First-principles data

r2SCAN+D3(BJ) predicts that Sc₆Se₂Te₇ (C2/m) (remark: doubtful) has an electron effective mass of 0.54 mₑ.
r2SCAN predicts that H₂O₆TeZr (R-3) (at a pressure of 16 GPa) has an electron effective mass of 0.99 mₑ.
WC gives HfO₆Sr₂Zr (P4/mmm) (at a pressure of 5 GPa) an electron effective mass of 0.46 mₑ.
r2SCAN predicts that HfO₄Si (P2₁/c) has an electron effective mass of 1.37 mₑ.
LDA predicts that Al₂GaN₃ (P3m1) has an electron effective mass of 0.26 mₑ.
TPSS predicts that BrClLi₆O₂ (P4/mmm) (under biaxial strain of +2% in the (001) plane) (remark: doubtful) has an electron effective mass of 0.44 mₑ.
GLLB-SC gives O₃SiZn (Ibam) (uniaxial strain ∥ [010]: +1%) an electron effective mass of 0.52 mₑ.
optB88-vdW gives LuO₇ScSi₂ (C2) (under biaxial strain of +2.4% in the (100) plane) an electron effective mass of 2.40 mₑ.
PBE gives Ge₃N₈Si₃ (C2) (uniaxial strain ∥ [100]: +1%) an electron effective mass of 0.34 mₑ.
r2SCAN gives a nanosheet of SSeW (uniaxial strain of +2% parallel to the shortest primitive vector) an electron effective mass of 0.29 mₑ.
rSCAN gives Al₂GaLuO₆ (Cm) an electron effective mass of 0.37 mₑ.
r2SCAN predicts that HfO₈Ti₃ (Cmmm) (under biaxial strain of -1.5% in the (100) plane) has an electron effective mass of 0.86 mₑ.
PBEsol+D3(BJ) gives AlAsBN (P-6m2) an electron effective mass of 0.16 mₑ.
WC gives NbO₁₀TaV₂ (Pm) (under biaxial strain of +1% in the (100) plane) an electron effective mass of 1.20 mₑ.
optB88-vdW gives HfO₉Pb₃Ti₂ (Cmmm) (at a pressure of 2 GPa) (remark: doubtful) an electron effective mass of 0.73 mₑ.
PBEsol gives NbO₁₀Sb₂Ta (Pm) (under biaxial strain of +1.5% in the (100) plane) an electron effective mass of 0.51 mₑ.
r2SCAN gives BBr₃Ca₃N₂ (R32) (+3% biaxial strain in (0001), no Poisson relaxation) an electron effective mass of 0.40 mₑ.
PBE+D3(BJ) predicts that AlB₇N₈ (Imm2) (remark: doubtful) has an electron effective mass of 0.72 mₑ.
PBE predicts that SrPbSn2O6 (Amm2) (+3% uniaxial strain along [010]) has an electron effective mass of 0.54 mₑ.
PBE+D3 predicts that SrCaSn2O6 (Fm-3m) (at 5 GPa) has an electron effective mass of 0.18 mₑ.
PBEsol gives Cu₂InO₄Sc (P-3m1) an electron effective mass of 0.49 mₑ.
PBE gives Cd₂MgO₄Sn (Pmm2) an electron effective mass of 0.64 mₑ.
r2SCAN gives CdCl₂ (R-3m) an electron effective mass of 0.38 mₑ.
r2SCAN gives CaO₆PbSn₂ (Pmm2) (fixed CaPbZr₂O₆ cell) an electron effective mass of 0.25 mₑ.
r2SCAN gives La₂Lu₂O₉Y₂ (P3m1) (uniaxial strain ∥ [0001]: -2.4%) (remark: doubtful) an electron effective mass of 1.39 mₑ.
rev-vdW-DF2 predicts that N₂OSiSn (Cc) has an electron effective mass of 0.40 mₑ.
PBE predicts that Cs2RbYCl6 (Fm-3m) has an electron effective mass of 0.44 mₑ.
optB88-vdW predicts that cubic BaO₃Ti (Pm-3m) (under biaxial strain of -0.75% in the (001) plane) has an electron effective mass of 0.59 mₑ. When unstrained BaO3Ti (P4mm) is measured, the electron mass is 6.5 m_e.
PBEsol gives NaTlO (P63mc) (+1% biaxial strain in the (0001) plane) an electron effective mass of 0.26 mₑ.
PBE gives GeO₆SiSn (P2) an electron effective mass of 0.48 mₑ.
PBEsol predicts that FeH₆MgPb (F-43m) (at a pressure of 12 GPa) (remark: doubtful: the gap is so narrow that the bands may be inverted) has an electron effective mass of 0.59 mₑ.
LDA gives Cs2Ge2Cl3Br3 (Cm) (remark: doubtful: the gap is so narrow that the bands may be inverted) an electron effective mass of 0.07 mₑ.